First-principles data

lithium niobite (R3m), (11-20)-oriented surface, 5.8 Å film | HSE | calculated Eg (direct): 0.750 eV
PbCdBr2I2 (C2/m) | r²SCAN+D3(BJ) | calculated Eg (direct): 3.275 eV